GGA-PBEsol run on hydroxylated α-Al2O3(0001), with 15.3 bridging OH per nm², band of the O-H stretch of weakly hydrogen-bonded OH bonded to two Al and Hf (2 modes per cell) at the reacting site before the step O-H* + (O)2HfCl2* → (O)3HfCl* + HCl (earlier: HfCl4 binds at O-H and loses Cl as HCl, then the grafted group loses Cl as HCl to another O-H), 1.4 nm² cell (remark: such values missed their lab check in r2SCAN+rVV10) finished: intensity-weighted band centre (harmonic) = 3510 1/cm
GGA-PBEsol run on H/Si(100)-(2×1) at 1 ML coverage (one H on each dimerized Si), band of the C-O stretch of O bonded to C and Ir (mixed with the C-C stretch of CH bonded to two C; the higher in wavenumber of 2 such; 2 modes per cell) at the reacting site after the step Si-H* + Ir(acac)3 → Si-Ir(acac)2* + Hacac, supercell cross-section 1.2 nm² (remark: the product may have lower forms) finished: intensity-weighted band centre (harmonic) = 1539 1/cm
r2SCAN+rVV10 run on α-cristobalite SiO2(101) surface with 4.9 single silanol groups per nm², band of the O-H stretch of OH bonded to Si (one mode per cell) at the reacting site before the step Hf-O-H* + TiCl4 → Hf-O-TiCl3* + HCl (earlier: HfCl4 binds at O-H and loses Cl as HCl, then H2O replaces the grafted group's Cl with OH, releasing HCl (three times)), supercell cross-section 1.6 nm² (remark: such values missed their lab check in r2SCAN+rVV10) finished: harmonic normal-mode frequency = 3795 1/cm, fundamental frequency in the Morse oscillator model = 3608 1/cm, harmonic band position after H → D exchange = 2763 1/cm
r2SCAN+rVV10 run on β-Si3N4(0001) with 6.0 NH2 and 6.0 NH per nm², band of the Si-N stretch of NH2 bonded to Hf and Si (the higher in wavenumber of 2 such; 3 modes per cell) at the reacting site after the step N-H* + HfBr4 → N-HfBr3* + HBr, 1.5 nm² cell (remark: such values missed their lab check in r2SCAN+rVV10; the product may have lower forms) finished: intensity-weighted band centre (harmonic) = 817 1/cm, harmonic band position after H → D exchange = 790 1/cm
r²SCAN run on α-GaN, Si-In pair (Si(Ga)–In(Ga)), charge +1, C1 symmetry, local vibrational mode: the 6th highest of 7, in a phonon gap (remark: its lab check passed, but had no case like this) finished: mode frequency (harmonic) = 398 1/cm, harmonic vibrational frequency with silicon-30 substituted for the defect's silicon-28 atom = 392 1/cm
r2SCAN+rVV10 run on adsorbate-free MgO(100), band of the O-Si stretch of Si bonded to three C and O (one mode per cell) at the reacting site after the step SiMe3(NMe2) → SiMe3* + NMe2*, supercell cross-section 1.4 nm² (remark: such values missed their lab check in r2SCAN+rVV10; the product may have lower forms) finished: harmonic normal-mode frequency = 741 1/cm, harmonic band position after H → D exchange = 655 1/cm
RPBE run on diamond-cubic Ge (Fd-3m), Bi on Ge's site next to P on Ge's site, at the measured lattice, charge 0, C3v symmetry, local vibrational mode: the only one, 2-fold degenerate finished: harmonic vibrational frequency (64-site supercell, single k-point) = 358 1/cm
GGA-PBEsol run on a-HfO2 surface at a coverage of 6.7 OH/nm², band of the bend of OH bonded to two Hf (mixed with the symmetric Hf-O stretch of OH bonded to two Hf; the 5th highest in wavenumber of 5 such; 2 modes per cell) at the reacting site before the step O-H* + MoO2Cl2 → O-MoO2Cl* + HCl, supercell cross-section 1.2 nm² (remark: such values missed their lab check in r2SCAN+rVV10; one small patch, and a learned potential made the glass; less sure, as it couples to atoms that were held) finished: intensity-weighted band centre (harmonic) = 450 1/cm
HSE06 at r2SCAN's lattice run on HfSiO4 (I41/amd), P on Si's site next to Si on Hf's site, charge -1, C1 symmetry, local vibrational mode: the only one, mainly a stretch of O-P (remark: its lab check passed, but had no case like this; may lie within the host's longitudinal optical band) finished: mode frequency (harmonic) = 1188 1/cm
r2SCAN+rVV10 run on clean (0001) surface of ruthenium, band of the symmetric Ru-C stretch of CH3 bonded to three Ru (one mode per cell) at the reacting site after the step GaMe3 → GaMe2* + Me*, supercell cross-section 1.0 nm² (remark: such values missed their lab check in r2SCAN+rVV10; the product may have lower forms) finished: harmonic normal-mode frequency = 388 1/cm, harmonic band position after H → D exchange = 362 1/cm
PBEsol at r2SCAN's lattice run on 4H-SiC, F-C pair (F(C)–C(Si)), 4H polytype, charge +2, Cs symmetry, local vibrational mode: the 2nd highest of 3, mostly of atoms other than the defect's C and F, in a phonon gap (remark: its lab check passed, but had no case like this) finished: mode frequency (harmonic) = 674 1/cm
rev-vdW-DF2 run on clean (110) surface of tungsten, band of the antisymmetric C-H stretch of CH2 bonded to C and S (mixed with the antisymmetric C-H stretch of CH3 bonded to C; one mode per cell) at the reacting site after the step EtSH → SEt* + H* (EtSH dissociates at a bond to H), supercell cross-section 1.1 nm² (remark: such values missed their lab check in r2SCAN+rVV10; the product may have lower forms) finished: harmonic normal-mode frequency = 3026 1/cm
PBEsol at r2SCAN's lattice run on hexagonal La2O3 (No. 164), vacancy-Si pair (V(O)–Si(La)), charge +3, at a 4-fold site of O, 6-fold site of O and a 4-fold site of O, C1 symmetry, local vibrational mode: the 2nd highest of 4 (remark: its lab check passed, but had no case like this) finished: mode frequency (harmonic) = 794 1/cm
r²SCAN run on wurtzite ZnO (P63mc), Al on Zn's site next to Cu on Zn's site, charge +1, Cs symmetry, local vibrational mode: the 5th highest of 7, in a phonon gap (remark: its lab check passed, but had no case like this) finished: mode frequency (harmonic) = 338 1/cm
GGA-PBEsol run on bare Mo(110), band of the torsion of CH3 bonded to three Mo (mixed with the rock of CH3 bonded to three Mo; one mode per cell) at the reacting site after the step AlMe3 → AlMe2* + Me*, 1.1 nm² cell (remark: such values missed their lab check in r2SCAN+rVV10; the product may have lower forms) finished: harmonic normal-mode frequency = 479 1/cm
r²SCAN run on cubic Sc2O3, N-Al pair (N(O)–Al(Sc)), charge +4, C1 symmetry, local vibrational mode: the 4th highest of 6 found about its light atoms, mainly a stretch of O-Al (remark: its lab check passed, but had no case like this) finished: mode frequency (harmonic) = 805 1/cm, harmonic vibrational frequency with ¹⁸O substituted for ¹⁶O at an O site 1.74 Å from the defect Al atom = 779 1/cm